Formula & Symmetry & Case & Theory & Remark & Result \\
\hline
MgLaY & I4mm & +3.38% shear strain between [110] and [001] & HSE06 & - & calculated VBM–CBM gap 0.00 eV \\
ZrAlSb₂ & #38 & - & MS-PBEl & doubtful: it includes the strain energy of another functional's geometry & formation energy -0.47 eV per atom \\
Al₂NP & #160 & lattice fixed to that of Ga₂NP & PET-OMat-S (machine-learned potential) & - & lowest zone-center optical phonon frequency (negative if imaginary) 84.49 cm^-1 \\
RuIn₃ & #136 & biaxially strained by -1.2% in the (110) plane & HSE06 & - & calculated VBM–CBM gap 0.50 eV \\